Within r²SCAN, a neutral vacancy on the S sublattice (site 1 of 2) in a sheet of W4S3O5 (36 atoms per supercell) (remark: doubtful) is found to have a valence band maximum below the vacuum level of 5.39 eV.

The (10-10) surface of Cu2InAlO4 (P-3m1) (5.3 Å film) was studied in PBE+D3(BJ), where its valence band maximum below the vacuum level equals 5.00 eV.

Within r²SCAN+rVV10, a freestanding sheet of SnHfS2Se2 (P2/m) (2 ML) is found to have a valence band maximum below the vacuum level of 6.44 eV.

Within rev-vdW-DF2, the (10-10) surface of InScS3 (P63/mmc) (7.2 Å film) is found to have a valence band maximum below the vacuum level of 6.30 eV.

The (110) surface of zinc-blende GaN (F-43m) (9.5 Å thick film) was studied in HSE06@PBE, where its valence band maximum below the vacuum level equals 6.64 eV. In experiments on GaN (P63mc), the ionisation energy is 7.5 eV (p-type; sum of electron affinity and band gap).

Within PBEsol, the (11-20) surface of AlInS3 (R3c) (6.4 Å thick film) is found to have a valence band maximum below the vacuum level of 6.15 eV.

The (100) surface of CdSiO3 (C2/m) (20.2 Å film) was studied in PBE, where its valence band maximum below the vacuum level equals 6.95 eV.

The (10-10) surface of Mg6S3Te2Se (P31m) (12.8 Å thick film) was studied in PBE, where its valence band maximum below the vacuum level equals 5.95 eV.

Within r²SCAN, the (010) surface of AlIn2AsSb2 (Imm2) (13.2 Å thick film) is found to have a valence band maximum below the vacuum level of 4.78 eV.

The (010) surface of monoclinic ZrO2 (P2_1/c) (7.8 Å thick film) was studied in LDA (remark: doubtful: the cell's symmetry or starting geometry may have kept it from a lower structure), where its valence band maximum below the vacuum level equals 3.87 eV.

The (010) surface of InGaAlAs3 (Imm2) (8.2 Å film) was studied in PBE+D3, where its valence band maximum below the vacuum level equals 5.00 eV.

Within r²SCAN, the (100) surface of stishovite (SiO2) (P4_2/mnm) (6.4 Å thick film) is found to have a valence band maximum below the vacuum level of 9.12 eV. When SiO2 (amorphous) is measured, the ionisation energy is 9.4 eV.

Within LDA, the (11-20) surface of SnGeSeTe (R3m) (8.3 Å film) is found to have a valence band maximum below the vacuum level of 4.88 eV.

Within r²SCAN, the (100) surface of Cd3SSe2 (I-4m2) (4.3 Å thick film) is found to have a valence band maximum below the vacuum level of 5.98 eV.

Within HSE06, a freestanding sheet of rhombohedral Sb2Te3 (R-3m) (2 ML) is found to have a valence band maximum below the vacuum level of 5.00 eV.

Within LDA, the (110) surface of rutile MgF2 (9.8 Å thick film) is found to have a valence band maximum below the vacuum level of 8.97 eV.